Q: What does GGA-PBEsol give for Ga3Al2As4Sb (Cm)?
A: The volume is 24 Å³/atom.

Q: What does HSE06 hybrid DFT give for Ca$_{4}$Ag$_{4}$BiSb$_{3}$ (Pm, monoclinic)?
A: The volume is 26 Å³/atom.

Q: What does PET-OMat-S (machine-learned potential) give for Co4Al2SiGe3 (Cm)?
A: The volume is 13 Å³/atom.

Q: What does MS-PBEl give for Sr$_{2}$TiRuO$_{6}$ (Fm$\bar{3}$m, cubic)?
A: The volume is 12 Å³/atom.

Task: estimate the HSE06 hybrid DFT result for Cs4MgAs2 (R-3m).
Answer: volume 49 Å³/atom

Task: estimate the HSE06 hybrid DFT result for GaPTe$_{2}$Se$_{2}$ (P1, triclinic).
Answer: volume 31 Å³/atom

Task: estimate the GGA-PBEsol result for La$_{2}$ReO$_{5}$ (I4/m, tetragonal).
Answer: volume 15 Å³/atom

Task: estimate the GGA-PBEsol result for Ru$_{2}$PdNiGe$_{4}$ (Pm, monoclinic).
Answer: volume 14 Å³/atom

Q: What does HSE06 hybrid DFT give for HfMoO$_{4}$ (I4$_{1}$/amd, tetragonal)?
A: The volume is 10 Å³/atom.

Task: estimate the r²SCAN+rVV10 result for ordered HgS$_{0.5}$Se$_{0.5}$ (I$\bar{4}$2d, tetragonal).
Answer: volume 27 Å³/atom

Task: estimate the r2SCAN meta-GGA result for Ba3Mg2 (P4/mmm).
Answer: volume 47 Å³/atom

Q: What does DFT-LDA give for ordered VNi$_{5}$As$_{0.5}$P$_{0.5}$ (I4/mmm, tetragonal)?
A: The volume is 11 Å³/atom.

Q: What does GGA-PBEsol give for HfSc$_{5}$Ru$_{4}$Ni$_{2}$ (I4/mmm, tetragonal)?
A: The volume is 16 Å³/atom.

Task: estimate the r2SCAN meta-GGA result for Pt$_{5}$NiGeSi$_{2}$ (Amm2, orthorhombic).
Answer: volume 15 Å³/atom

Task: estimate the r2SCAN meta-GGA result for Ba$_{2}$IrO$_{3}$ (Immm, orthorhombic).
Answer: volume 17 Å³/atom

Q: What does rev-vdW-DF2 give for ordered CaAgTeI$_{0.25}$Cl$_{0.75}$ (Cm, monoclinic)?
A: The volume is 28 Å³/atom.

Q: What does PET-OMat-S (machine-learned potential) give for Ta4Pt4AlIn3 (P-43m)?
A: The volume is 20 Å³/atom.

Q: What does PET-OMat-S (machine-learned potential) give for Sc2MnGe2 (P4/mbm) (remark: not the ground state)?
A: The volume is 18 Å³/atom.

Task: estimate the GGA-PBEsol result for Na2HgSe2 (I4/mmm).
Answer: volume 29 Å³/atom

Task: estimate the r²SCAN+D3(BJ) result for NaAlP$_{2}$Se$_{6}$ (C2, monoclinic).
Answer: volume 24 Å³/atom

Task: estimate the HSE06 hybrid DFT result for KCaP (P4/nmm, tetragonal).
Answer: volume 31 Å³/atom

Task: estimate the GGA-PBEsol result for Ta$_{2}$NbVO$_{10}$ (P$\bar{4}$m2, tetragonal).
Answer: volume 14 Å³/atom

Task: estimate the r2SCAN meta-GGA result for Th2CuAgAs2O2 (P-4m2).
Answer: volume 18 Å³/atom

Q: What does AM05 give for Ti2C (P-3m1)?
A: The volume is 13 Å³/atom.